Calculated properties

Eu2AuZn2Sb3 (space group P63/mmc, hexagonal), P = 0.5 GPa by DFT-PBEsol => net moment 1.74 μB/atom
Ni7Cu2 (space group P-62m, hexagonal) by PBEsol+SOC => net moment 0.38 μB/atom